First-principles data

* Sr2(OH)2IBr [#8]: r²SCAN mean Bader charge on strontium atoms 1.62 e, mean Bader charge on oxygen atoms -1.37 e, mean Bader charge on hydrogen atoms 0.55 e, mean Bader charge on iodine atoms -0.78 e, mean Bader charge on bromine atoms -0.83 e
* CaPtInSn [#12]: r²SCAN mean Bader charge on calcium atoms 1.39 e, mean Bader charge on platinum atoms -1.56 e, mean Bader charge on indium atoms 0.09 e, mean Bader charge on tin atoms 0.07 e
* PdAl7 [#63]: r²SCAN mean Bader charge on palladium atoms -2.43 e, mean Bader charge on aluminum atoms 0.35 e
* Zr2NbSe4 [C2/m]: r²SCAN mean Bader charge on zirconium atoms 1.73 e, mean Bader charge on niobium atoms 1.27 e, mean Bader charge on selenium atoms -1.18 e
* Ir6GaAl5 [#65]: r²SCAN mean Bader charge on iridium atoms -2.05 e, mean Bader charge on gallium atoms 0.89 e, mean Bader charge on aluminum atoms 2.29 e
* Nb2Te9 [#2]: r²SCAN+rVV10 mean Bader charge on niobium atoms 1.19 e, mean Bader charge on tellurium atoms -0.26 e
* LaAgAuSi2 [#119]: r²SCAN mean Bader charge on lanthanum atoms 1.58 e, mean Bader charge on silver atoms -0.29 e, mean Bader charge on gold atoms -0.93 e, mean Bader charge on silicon atoms -0.18 e
* WN [Pm-3m]: r²SCAN mean Bader charge on tungsten atoms 1.51 e, mean Bader charge on nitrogen atoms -1.51 e